With r²SCAN, we obtain for a (111)-oriented surface of Cu3Au-type CdPt3 (6.9 Å thick film) an E_vac − E_F of 5.05 eV.

Calculations on the (110) surface of YCu (Pm-3m) (4.8 Å film) with r²SCAN yield an E_vac − E_F of 3.21 eV.

Calculations on the (100) surface of AuBiTe4 (P2/m) (5.9 Å film) with GGA-PBEsol yield an E_vac − E_F of 4.96 eV.

Calculations on a (010)-oriented surface of Mo2GeSi3 (Amm2) (6.8 Å thick film) with GGA-PBEsol yield an E_vac − E_F of 4.27 eV.

With GGA-PBE, we obtain for a (110)-oriented surface of TaSi2 (tantalum disilicide) (I4/mmm) (9.3 Å thick film) an E_vac − E_F of 4.08 eV. As measured, TaSi2 (P6222) has a work function of 4.71 eV (298 K).

Calculations on the (110) surface of Nb2Cr2CN (P4mm) (6.4 Å film) with r²SCAN yield an E_vac − E_F of 3.99 eV.

Calculations on a (111)-oriented surface of Ru3Cu (Pm-3m) (4.3 Å thick film) with GGA-PBE yield an E_vac − E_F of 5.13 eV.

With GGA-PBEsol, we obtain for Nb_Hf in a sheet of HfNCl (hafnium nitride chloride) (sublattice concentration 1/8) (remark: doubtful) an E_vac − E_F of 4.50 eV.

Calculations on the (101) surface of L10 FePt (P4/mmm) (4.4 Å film) with GGA-PBEsol yield an E_vac − E_F of 4.92 eV.

With r²SCAN, we obtain for a (010)-oriented surface of NiPdSi2 (Pmn2_1) (10.7 Å thick film) an E_vac − E_F of 4.79 eV.

With PBE+D3(BJ), we obtain for a 2D sheet of VInSe4 (P2/m) (number of layers: 1) an E_vac − E_F of 5.62 eV.

Calculations on a (110)-oriented surface of NiTaSi (F-43m) (6.0 Å thick film) with GGA-PBEsol yield an E_vac − E_F of 4.76 eV.